DFT results

Cmcm CsCuO(010) on F-43m YNiSb(110), fit 2 by r²SCAN+rVV10 -> separation work 0.576 J/m^2, shortest interatomic distance across the interface 2.15 Å, interface dipole -2.92 eV
P6/mmm ScB2(0001) on P21/c Sr2B2O5(001), fit 3 by r²SCAN+rVV10 (remark: this method failed a lab check: work of separation) -> separation work 1.12 J/m^2
HfN(001) covered by Os(0001) by r²SCAN+rVV10 -> ideal work of separation (W_sep) 4.05 J/m^2, work of adhesion (lesser of the work of separation and twice the metal surface energy) 4.05 J/m^2, contact angle θ 83.6 degrees, interfacial separation 2.48 Å
P63/mmc Cr2AlC(0001) on R-3m YOF(0001) by r²SCAN+rVV10 (remark: this method failed a lab check: work of separation) -> separation work 0.695 J/m^2
Fm-3m Al(100) on I4/mmm Na4OI2(001) by r²SCAN+rVV10 (remark: this method failed a lab check: work of separation) -> separation work 0.236 J/m^2
I41/a SrWO4(001) on F-43m GaAs(110), fit 2 by r²SCAN+rVV10 -> separation work 0.553 J/m^2, shortest interatomic distance across the interface 2.06 Å, interface dipole -0.712 eV
Fm-3m Au(100) on Im-3m Ta(100) by r²SCAN+rVV10 -> separation work 4.28 J/m^2, shortest interatomic distance across the interface 2.77 Å, work function of Au minus that of Ta 1.23 eV
Cmcm InI(010) on P42/mnm SnO2(100) by r²SCAN+rVV10 -> separation work 0.412 J/m^2, shortest interatomic distance across the interface 2.32 Å, interface dipole -1.28 eV
P63/mmc Zr(10-10) on Fm-3m Cu(100), fit 3 by r²SCAN+rVV10 -> separation work 3.58 J/m^2, shortest interatomic distance across the interface 2.61 Å, work function of Zr minus that of Cu -0.791 eV
Fm-3m NaCl(100) on Cmcm TlI(111) by r²SCAN+rVV10 -> separation work 0.208 J/m^2, shortest interatomic distance across the interface 3.30 Å, interface dipole -0.0974 eV
Pnnm PtGe2(010) on C2/m Al2O3(100) by r²SCAN+rVV10 (remark: this method failed a lab check: work of separation) -> separation work 0.358 J/m^2
ZrSiO4(101) covered by Cd(0001) by r²SCAN+rVV10 (remark: this method failed a lab check: a work of adhesion's change between two substrates) -> ideal work of separation (W_sep) 0.790 J/m^2, work of adhesion (lesser of the work of separation and twice the metal surface energy) 0.787 J/m^2
Fm-3m Pd(111) on Cmcm Al2TiO5(010) by r²SCAN+rVV10 (remark: this method failed a lab check: work of separation) -> separation work 1.08 J/m^2
Fm-3m Al(100) on I-4 ZnGa2S4(100) by r²SCAN+rVV10 (remark: this method failed a lab check: work of separation) -> separation work 0.910 J/m^2
Fm-3m Ag(100) on R-3m NaErS2(10-14), fit 2 by r²SCAN+rVV10 (remark: this method failed a lab check: work of separation) -> separation work 0.786 J/m^2
P63/mmc MoSe2(0001) on P63mc ZnO(0001)A by r²SCAN+rVV10 -> separation work 0.584 J/m^2, shortest interatomic distance across the interface 2.74 Å, interface dipole -0.510 eV
Imma Zn2SnO4(100) [spinel (110)] on F-43m GaN(110) by r²SCAN+rVV10 -> separation work 1.92 J/m^2, shortest interatomic distance across the interface 1.87 Å, interface dipole 0.512 eV
P-3m1 Ag2F(10-10) on Pnma PtSi(011) by r²SCAN+rVV10 -> separation work 2.22 J/m^2, shortest interatomic distance across the interface 1.64 Å, work function of Ag2F minus that of PtSi 0.0230 eV
P63/mmc Be(0001) on R-3m Bi2Te3(0001) by r²SCAN+rVV10 (remark: this method failed a lab check: work of separation) -> separation work 0.281 J/m^2
Al2SiO5(101) covered by Au(001) by r²SCAN+rVV10 (remark: this method failed a lab check: a work of adhesion's change between two substrates) -> ideal work of separation (W_sep) 0.820 J/m^2, work of adhesion (lesser of the work of separation and twice the metal surface energy) 0.820 J/m^2, contact angle θ 114 degrees
P-6c2 BaTiSi3O9(0001) on P42/mnm TiO2(110) by r²SCAN+rVV10 -> separation work 2.31 J/m^2, shortest interatomic distance across the interface 1.65 Å, interface dipole 0.252 eV
Fd-3m SrPd2(111) on Pm-3m ZrIr3(111) by r²SCAN+rVV10 -> separation work 3.14 J/m^2, shortest interatomic distance across the interface 2.68 Å, work function of SrPd2 minus that of ZrIr3 -1.92 eV
P63/mmc Nb4AlC3(0001) on R-3c AlF3(0001) by r²SCAN+rVV10 (remark: this method failed a lab check: work of separation) -> separation work 2.03 J/m^2
Ia-3 La2O3(110) on Pnma GdScO3(001) by r²SCAN+rVV10 -> separation work 1.79 J/m^2, shortest interatomic distance across the interface 2.12 Å, interface dipole -1.59 eV